{"compound": "NaCl-type SrTe", "system": "Y_Sr defect, in the growth regime where the defect forms most readily", "method": "r2SCAN+rVV10 with HSE06 band edges", "remark": "further charges may be stable", "defect formation energy at the valence band maximum (q = +1) [eV]": -1.82, "defect formation energy at the valence band maximum (q = 0) [eV]": 0.47, "defect formation energy at the valence band maximum (q = -1) [eV]": 3.53}
{"compound": "WCaBa2O6", "space_group": "I4/m, No. 87", "system": "F_O defect, 8h position, fractional coordinates 0.24, 0.3, 0", "method": "r2SCAN with HSE06 band edges", "remark": "further charges may be stable", "no-phonon line energy for hole trapping by the defect in charge state 0 [eV]": 3.79, "lattice relaxation energy for hole capture by the 0 charge state [eV]": 0.91, "average phonon energy for hole capture in charge state 0 [meV]": 83, "HR factor S, lower limit (h⁺ capture, charge state 0)": 11.0, "classical hole capture barrier (q = 0) [eV]": 2.27, "luminescence band maximum for radiative capture of a hole by the defect with charge 0 [eV]": 2.88}
{"compound": "MnSrSb2", "space_group": "P4/nmm, No. 129", "system": "(102) slab, MnSb termination above Sr", "method": "r2SCAN+rVV10", "Sb surface-atom displacement along the outward normal, referenced to the slab center [Å]": 0.12, "Mn surface-atom displacement along the outward normal, referenced to the slab center [Å]": -0.26}
{"compound": "ZnAg2SiTe4", "space_group": "I-4, No. 82", "system": "V_Zn defect", "method": "r2SCAN+rVV10 with HSE06 band edges", "remark": "further charges may be stable", "number of unpaired electrons in the -1 charge state": 1, "number of unpaired electrons in the -2 charge state": 0.00}